Calculated properties

At the TASK on r²SCAN+rVV10 geometries level, a short-circuited Mo(110)/Hf0.5Zr0.5O2(001)/Mo(110) capacitor with a polar Pca2_1 film (8 cation planes thick, ordered alloy, bcc Mo strained to fit the film, abrupt single-domain model, polarization counted from cubic fluorite, with 1/2 O removed for each outermost cation at its top interface, polarized away from the top interface) (remark: not checked against measurements) shows a top-interface CBO shift from the stoichiometric-interface value of -0.16 eV.

According to PBEsol on r²SCAN+rVV10 geometries, a polar Pca2_1 Hf0.5Zr0.5O2(001) slab between the Ti faces of two TiN(111) electrodes shorted together (film: 8 cation layers of ordered alloy, electrodes: rock-salt TiN strained to film, model: abrupt and single-domain, P reference: cubic fluorite, top interface: 1/2 F added per outermost cation, P direction: toward top) (remark: not checked against measurements; sensitive to spin; the reference film became distorted at an interface) has a top-interface CBO shift from the stoichiometric-interface value of 0.20 eV.

At the PBEsol on r²SCAN+rVV10 geometries level, a short-circuited W(110)/Hf0.5Zr0.5O2(001)/W(110) capacitor with a polar Pca2_1 film (8 cation planes thick, ordered alloy, bcc W strained to fit the film, abrupt single-domain model, polarization counted from cubic fluorite, with W in place of all the outermost cations and 1 O added for each outermost cation at its top interface, polarized toward the top interface) (remark: not checked against measurements) shows a top-interface CBO shift from the stoichiometric-interface value of -0.46 eV.

At the LDA on r²SCAN+rVV10 geometries level, a shorted capacitor of polar (Pca21) Hf0.5Zr0.5O2 (111) between Ru(0001) electrodes (6 cation planes thick, ordered alloy, hcp Ru strained to fit the film, abrupt single-domain model, polarization counted from cubic fluorite, with Nb in place of all the outermost cations and 1/2 O added for each outermost cation at its top interface, polarized toward the top interface) (remark: not checked against measurements; the film became distorted at an interface) shows a top-interface CBO shift from the stoichiometric-interface value of -0.20 eV.